| crystal | symmetry | theory | remark | highest-frequency Γ mode without LO–TO splitting [cm⁻¹] | expt. |
|---|---|---|---|---|---|
| hcp magnesium | P6_3/mmc | PET-OMAD-S (machine-learned potential) | without LO-TO splitting | 251 | highest zone-centre phonon = 7.23 THz (hcp, 290 K, Γ3+ mode, from force-constant fit to measured phonon data) |
| Cd2SSe | P-4m2 | PBEsol | without LO-TO splitting | 251 | - |